DFT results

Within r2SCAN, trigonal P$_2$SrZn$_2$(0001) surface (P$\bar{3}$m1, trigonal) (terminated by Zn over P) is found to have a surface energy of 0.6 J/m2. The (100) surface of Nb5AlSn2 (I4/mcm) (ending in Nb over Sn) was studied in r2SCAN, where its surface energy equals 2.0 J/m2. Within r2SCAN, trigonal BaIr$_2$O$_6$(10$\bar{1}$0) surface (P$\bar{3}$1m, trigonal) (terminated by a half-occupied layer of Ir over a half-occupied layer of O, a half-occupied layer of O, a half-occupied layer of Ir and BaO$_2$) is found to have a surface energy of 1.1 J/m2. cubic Ge$_2$In$_2$O$_7$(110) surface (terminated by a half-occupied layer of O over a half-occupied layer of InGe, a half-occupied layer of O and InGeO$_3$) was studied in r2SCAN, where its surface energy equals 1.3 J/m2.